When In3AlP3As (Aem2, no. 39) is calculated with PBEsol, the maximum distance from In to its first-shell neighbors is 2.621 Å.